formula & symmetry & case & functional & remark & result & measured \\
\hline
K$_2$NiFeO$_4$ & I$\bar{4}$ & - & r2SCAN+U & - & E$_{form}$ -1.50 eV/atom & - \\
CaZnOS & P63mc & - & r2SCAN & - & total magnetic moment per atom 0.00 μB/atom & - \\
hexagonal diyttrium dioxide sulfide & - & - & r2SCAN & without LO-TO splitting & highest optical phonon frequency at Γ 469 1/cm & - \\
silver(I) tellurite & Cm & - & r2SCAN & - & E$_{form}$ -0.61 eV/atom & - \\
MoTc$_2$Al & Fm$\bar{3}$m & - & r2SCAN & - & r2SCAN resistivity of a square wire of width 8 nm at 300 K 27.4 uOhm cm & - \\
caesium aluminium hydride & F$\bar{4}$3m & - & r2SCAN, static, by perturbation theory & - & static Kurtz–Perry effective NLO coefficient d$_{KP}$ 0.19 pm/V; largest static nonlinear optical coefficient d for parallel polarisations 0.26 pm/V & - \\
RbS$_3$ & C2 & - & DD-r2SCANH with spin-orbit coupling & - & DD-r²SCANH E$_g$(min. direct) − E$_g$(fundamental) 0.07 eV & - \\
La$_3$PdIn$_5$ & P$\bar{6}$2m & - & phonons alone in PBEsol, at 300 K & - & electron MFP at 300 K 6.4 nm & - \\
LaRuGeO & P4/nmm & - & a learned potential, on a structure that the potential relaxed and DFT didn't & - & volume after relaxation with a machine-learning interatomic potential instead of DFT 18.18 Å^3/atom; MLIP formation energy (MLIP-relaxed structure, no DFT relaxation) -1.836 eV/atom; MLP-predicted formation energy with respect to competing phases for a structure relaxed by the MLP only, without DFT 80 meV/atom & - \\
CeNiC$_2$ & Amm2 & - & r2SCAN & - & mass per unit volume 7.02 g cm⁻³; formation energy with respect to competing phases -46 meV/atom; atomization energy per atom 6.30 eV/atom & - \\
TlTe$_2$ & P$\bar{3}$m1 & wavelength: 532, thickness: 10 & PBEsol & - & C*$_{ab}$ 6; planar-surface α$_s$ 12 %; luminous transmittance T$_{lum}$ at a film thickness of 10 nm 33 %; spectral bandwidth of optical hyperbolicity 0.00 eV & - \\
Os$_2$AlSi & Fm$\bar{3}$m & - & time-dependent r2SCAN & - & main peak position of the TDDFT energy-loss function 25.3 eV & - \\
β1-Cu$_3$Al & Fm$\bar{3}$m & - & r2SCAN & - & total magnetic moment per atom 0.00 μB/atom & - \\
vanadium antimonate & Cc & - & r2SCAN+rVV10 & - & calculated lowest direct bandgap 2.70 eV & - \\
plumbous oxide & P2$_1$3 & - & r2SCAN & - & electronic part of the relative permittivity at the r²SCAN level 6.14 & - \\
cubic perovskite SrPdH$_3$ & - & - & PBEsol & - & intrinsic (phonon-limited) resistivity along the easy transport direction at 300 K 4.93 uOhm cm; resistivity anisotropy ρ$_{max}$/ρ$_{min}$ 1.00; phonon-limited electrical resistivity at 77 K from the Ziman formula 0.23 uOhm cm; relative temperature coefficient of the electron-phonon resistivity, d(ln ρ)/dT, at 300 K 0.772 % per K; Drude relaxation time at 300 K 31.9 fs; plasma frequency (PBEsol) 5.58 eV & - \\
rubidium tetrahydridoborate & P4$_2$/nmc & - & r2SCAN & - & E$_{form}$ -0.45 eV/atom & RbBH4 (Fm-3m): formation enthalpy = -246 kJ/mol (298 K) \\
LiSbS$_2$ & R$\bar{3}$ & - & r2SCAN & without LO-TO splitting & highest optical phonon frequency at Γ 359 1/cm & - \\
Ca(SCN)Cl & Pnma & - & r2SCAN+rVV10 & without LO-TO splitting & highest optical phonon frequency at Γ 2136 1/cm & - \\
YAl$_2$C$_2$ & P6$_3$/mmc & - & r2SCAN & - & mean atomic volume 12.9 Å^3/atom & - \\
TlPb$_2$Te$_2$Cl & I4/mmm & - & r2SCAN & - & E$_{form}$ -0.70 eV/atom & - \\
NaLaCu$_2$P$_2$ & P$\bar{3}$m1 & - & r2SCAN & - & mean atomic volume 19.1 Å^3/atom & - \\
NH$_4$InBr$_2$ & P$\bar{4}$2m & - & r2SCAN+rVV10 & - & total magnetic moment per atom 0.00 μB/atom & - \\
Rb2Au4Pb & F-43m & - & PBE & - & E$_{form}$ -0.21 eV/atom & - \\
fluorite-type manganous fluoride & - & - & r2SCAN & - & max. atomic moment 4.37 μB; saturation magnetic polarisation J$_s$ 0.00 T; energy gain of the FM state over the most stable alternative spin configuration -13 meV per magnetic atom & MnF2 (rutile, P42/mnm): ordered moment = 4.98 μB (for Mn, extrapolated to 0 K) \\
ordered Hf$_{0.5}$Ti$_{0.5}$Re & Fm$\bar{3}$m & - & PET-OMAD & - & isochoric thermal pressure coefficient γ$_V$ (ML potential, 300 K) 4.19 MPa/K & - \\
Ra2BiF7 & Cm & - & r2SCAN & - & static k value 12.5 & - \\
CsKMg2F6 & Pm-3m & - & r2SCAN, at 300 K with vibrations & - & vibrationally corrected r²SCAN volume at 300 K 14.03 Å^3/atom & - \\
AuAlGeSe$_4$ & Pccm & - & at 0 K, the Pockels tensor & - & max. clamped EO coefficient r$_{ij}$ 0.00 pm/V; largest clamped electro-optic figure of merit n³r/ε with ε along the field 0.00 pm/V; clamped n³r along the optimal direction 0.0 pm/V & - \\
KLaF4 & P4/mmm & - & DD-r2SCANH with spin-orbit coupling & - & DD-r²SCANH E$_g$(min. direct) − E$_g$(fundamental) 0.24 eV & - \\
ThZnPN & P4/nmm & - & DD-r2SCANH with spin-orbit coupling & - & calculated band gap E$_g$ 1.05 eV & - \\
Cs$_4$Ge$_2$ICl$_7$ & Cm & - & r2SCAN+rVV10 & - & mean atomic volume 36.2 Å^3/atom & - \\